Simulation summary

gas-phase reaction of Sb(N(CH3)2)3 with CH3 to form Sb(CH3NCH2)(N(CH3)2)2 and CH4 | ωB97X-D3(BJ) | Hirshfeld atomic charge of antimony in product 1: 0.47 e | length of the newly formed C–H bond in the second product: 1.10 Å | Mayer bond index for the C-H bond formed in the second product: 1.00 | q(C) (Hirshfeld, second product): -0.17 e